DFT results

gaseous YHCl2⁻, doublet, anion of: dichlorohydridoyttrium by ωB97X-D3(BJ) -> harmonic frequency 1 of 6 (lowest to highest) 72 cm-1, harmonic frequency 2 of 6 (lowest to highest) 236 cm-1, harmonic frequency 3 of 6 (lowest to highest) 307 cm-1, harmonic frequency 4 of 6 (lowest to highest) 311 cm-1, harmonic frequency 5 of 6 (lowest to highest) 394 cm-1, harmonic frequency 6 of 6 (lowest to highest) 1321 cm-1
4H-SiC, complex formed by O in an interstitial position and a Si-on-C antisite defect, 4H polytype, charge +2, C1 symmetry, local vibrational mode: the 5th highest of 5, shared by the defect's O and Si, in a phonon gap by r2SCAN (remark: its lab check passed, but had no case like this) -> harmonic wavenumber ν̃ 649 cm-1, harmonic wavenumber for ²⁸Si → ³⁰Si isotopic substitution at the Si atom of the defect 645 cm-1, harmonic wavenumber (³⁰Si in place of ²⁸Si at a Si 2.19 Å from the defect's Si) 647 cm-1
α-quartz SiO₂, complex formed by a substitutional Ga impurity at the Si site and a substitutional B impurity at the Si site, charge -1, C1 symmetry, local vibrational mode: the only one, in a phonon gap by r2SCAN (remark: its lab check passed, but had no case like this; may lie within the host's longitudinal optical band) -> harmonic wavenumber ν̃ 913 cm-1, harmonic vibrational frequency with the defect's ¹¹B replaced by ¹⁰B 932 cm-1, ω_harm (one nearby Si as ³⁰Si instead of ²⁸Si) 906 cm-1
(1̄11) facet of monoclinic HfO₂ hydroxylated to 2.3 terminal and 2.3 bridging OH sites per nm², band of the C-N stretch of NH bonded to C and Hf (mixed with the bend of CH bonded to two C; one mode per cell) at the reacting site after the step OH* + aniline → NHPh* + H2O, in-plane cell area of 1.3 nm² by r²SCAN+rVV10 (remark: such values missed their lab check in r2SCAN+rVV10; the product may have lower forms) -> band position (harmonic approximation) 1279 cm-1, harmonic vibrational frequency upon H-to-D isotopic substitution 1216 cm-1
gaseous GaFI2⁻, doublet, anion of: fluorodiiodogallium by ωB97X-D3(BJ) -> harmonic frequency 1 of 6 (lowest to highest) 53 cm-1, harmonic frequency 2 of 6 (lowest to highest) 122 cm-1, harmonic frequency 3 of 6 (lowest to highest) 126 cm-1, harmonic frequency 4 of 6 (lowest to highest) 196 cm-1, harmonic frequency 5 of 6 (lowest to highest) 223 cm-1, harmonic frequency 6 of 6 (lowest to highest) 575 cm-1
gaseous RhOBr⁻, quartet, anion of: bromooxorhodium by ωB97X-D3(BJ) -> harmonic frequency 1 of 4 (lowest to highest) 107 cm-1, harmonic frequency 2 of 4 (lowest to highest) 108 cm-1, harmonic frequency 3 of 4 (lowest to highest) 210 cm-1, harmonic frequency 4 of 4 (lowest to highest) 854 cm-1
otherwise H-covered Ge(001)-2×1, with its top layer of Si, band of the rock of SiH2 bonded to two Ge (one mode per cell) at the reacting site before the step Cl* + H* → HCl(g) (with both atoms from the first of two neighbouring top atoms that aren't dimerised (SiH-Cl and SiH-H); each site atom also has an outer H), in-plane cell area of 2.6 nm² by r²SCAN+rVV10 -> band position (harmonic approximation) 377 cm-1, harmonic vibrational frequency upon H-to-D isotopic substitution 295 cm-1
otherwise H-terminated Si(111), band of the Si-H stretch of SiH bonded to three Si (one mode per cell) at the reacting site after the step GeH4(g) → GeH3* + H* (at two neighbouring top atoms (bare Si and bare Si)), in-plane cell area of 1.2 nm² by rev-vdW-DF2 (remark: the product may have lower forms) -> band position (harmonic approximation) 2071 cm-1